F6NiRh in Fm-3m; r2SCAN+U; electron effective mass: 9.30 m_0
Na4S8TiY3 in R-3m; r²SCAN; electron effective mass: 3.10 m_0
C20H14Co in P-1; r2SCAN+rVV10; electron effective mass: 3.00 m_0
Ag2S5Sr2Zr in C2/m; r²SCAN; electron effective mass: 0.57 m_0
Al2F16Sr5 in Ccce; r²SCAN; electron effective mass: 0.59 m_0
C20H14ClNO3 in P-1; r2SCAN+rVV10; electron effective mass: 23.00 m_0
Cs2PuCl6 (cesium hexachloroplutonate(IV)) in Fm-3m; r2SCAN+rVV10; electron effective mass: 9.00 m_0
Tl3Sr2BiO8 in R3m; r²SCAN; electron effective mass: 0.72 m_0
Br6GaK2Na3 in C2/m; r2SCAN+rVV10; electron effective mass: 1.00 m_0
B2CaO6Ra2 in C2/m; r²SCAN; electron effective mass: 0.41 m_0
C2H10O3S in P21/c; r2SCAN+rVV10; electron effective mass: 2.60 m_0
H6K2S6Sn in R-3; r2SCAN+rVV10; electron effective mass: 0.66 m_0
BiIMgO6 in P312; r²SCAN; electron effective mass: 0.69 m_0
TlI3 (thallous triiodide) in Pnma; r2SCAN+rVV10; electron effective mass: 1.10 m_0
CuTiF6 in I4/mmm; r²SCAN; electron effective mass: 1.40 m_0
Ba2O6TeZn in R-3m; r²SCAN; electron effective mass: 0.40 m_0